| Compound | Method | Remark | Result |
|---|---|---|---|
| SiH₂N(C(CH₃)(NCH(CH₃)₂))(CH(CH₃)₂)* → SiHN(C(CH₃)(NCH(CH₃)₂))(CH(CH₃)₂)* + H* on the Co/Si-terminated CoSi₂(110) surface | RPBE//rev-vdW-DF2 | - | transition-state energy relative to the adsorbed reactant 0.15 eV |
| the reaction BH2N(C(CH3)(NCH3))(CH3)* → BHN(C(CH3)(NCH3))(CH3)* + H* on Cu(111) | r2SCAN+rVV10//rev-vdW-DF2 | the same calculation in rev-vdW-DF2 missed its lab check | transition-state energy relative to the adsorbed reactant 0.71 eV; E_TS − E(gas-phase reactant) -1.02 eV |
| formation of SiCl* and an adsorbed fluorine atom from SiClF* on silicon-terminated C49-type TiSi₂(021) (Miller indices for a < c < b) | optB88-vdW//rev-vdW-DF2 | the same calculation in rev-vdW-DF2 missed its lab check | transition-state energy relative to the adsorbed reactant 0.86 eV |
| surface reaction Ir(C₂H₄)₂_ads → Ir(C₂H₄)_ads + C₂H₄_ads over Ir(211) | optB88-vdW//rev-vdW-DF2 | the same calculation in rev-vdW-DF2 missed its lab check | transition-state energy relative to the adsorbed reactant 0.15 eV |